Computed values

At the r2SCAN+rVV10 level, Cu2RhHf (space group I4/mmm, #139) shows a G-modulus of 64 GPa and a Young's modulus of 171 GPa.
According to r2SCAN meta-GGA, AlPdBa (space group Pbcm, #57) has a theoretical density of 5.97 g/cm³, a decomposition energy (negative if stable) of 34 meV atom⁻¹, an E_coh of 3.85 eV per atom and a density of states at the Fermi energy of 0.44 per eV per atom.
At the r2SCAN meta-GGA level, Y2AsS (space group R-3m) shows a ħω_p (minimum over directions) of 4.82 eV, a free-carrier plasma frequency along the direction where it is highest of 5.30 eV, a plasma energy along the a direction of 4.82 eV, an ωp (E ∥ b) of 4.82 eV, a plasma energy along the c direction of 5.30 eV and an RMS Fermi velocity vF,rms of 8.54 10⁵ m/s.
According to r2SCAN meta-GGA, Al6Co5 (space group Immm, #71) (remark: the magnetic order is undecided) has a magnetic moment per atom of 0.0 μ_B/atom.
At the HSE06 hybrid DFT level, strontium hafnium oxide (SrHfO3) (space group Pnma, #62) shows a mean atomic volume of 14 Å^3/atom.
According to r2SCAN meta-GGA, the (001) surface of FeNiSb4 (space group P21/c) has a vacuum work function of 4.7 eV.
According to r2SCAN meta-GGA, LaIrIn5 (space group P4/mmm) has a magnetic moment per atom of 0.0 μ_B/atom.
According to r2SCAN meta-GGA, the (10-14) surface of Y4TiN4 (space group R-3m) has a vacuum work function of 2.9 eV.
At the HSE06 hybrid DFT level, thortveitite-type dicalcium diarsenate shows a calculated lowest direct bandgap of 5.71 eV.
According to r2SCAN+rVV10, against HSE06's band edges, an As_{i} center in In8SbAs7 (space group F-43m, #216) has an ionisation energy of the defect's deepest level with respect to the closer band edge of 0.02 eV.
According to HSE06 hybrid DFT, strontium metaborate (SrB2O4) (space group Pbcn, #60) has a calculated electronic band gap of 6.8 eV.
According to r2SCAN+rVV10, paraelectric strontium bismuth tantalum oxide (space group I4/mmm, #139) has an E_form of -2.6 eV per atom.
At the RPBE level, the (001) ε1-tricopper germanide surface (space group Pmmn, #59) shows an energy of oxygen adsorption with the revised Perdew–Burke–Ernzerhof (RPBE) functional of 1.09 eV, an OH adsorption energy (RPBE) of 0.46 eV and a difference in adsorption energy (O minus OH) calculated with the RPBE functional of 0.63 eV.
According to r2SCAN meta-GGA, B2S3 (space group Cmcm) has an E_form of -0.4 eV per atom. Experimentally, B2S3 (phase not stated) has a formation enthalpy of -240.6 kJ/mol (298 K).
At the HSE06 hybrid DFT level, BeTl2SiTe4 (space group I-42m, #121) shows a calculated electronic band gap of 0.8 eV.
At the the study of adsorption in HSE06 (starting from r2SCAN's structures) level, the (103) Al3Pd2Ti surface (space group P4/mmm, #123) shows an adsorption energy E_ads of Cl at the HSE06 level of -2.114 eV.